Q: What does PET-OMat-S (machine-learned potential) give for the (001) intermetallic FeNi2 surface in P2/m (18.1 Å film)?
A: The E_surf is 2.2 J m-2.

Q: What does LDA give for the (110) intermetallic IrPtAl2 surface in P4/mmm (8.2 Å film) (remark: doubtful: it includes the strain energy of another functional's geometry)?
A: The E_surf is 2.2 J m-2.